DFT results

Compound & Space group & System & Method & Density of electronic states g(E) within roughly 0.4 eV on either side of the Fermi level [states/eV per atom] \\
\hline
Sr$_{2}$Zn$_{3}$Ga$_{4}$Si & P-4m2 & Si$_{i}^{0}$ defect, simulation box of 30 atoms & r2SCAN+rVV10 & 0.268 \\